Computed values

formula  symmetry  method  inverse range of the screening [Å⁻¹]
K2Hg5Se6  P1  a fit to the RPA's screening (on r²SCAN's bands)  1.18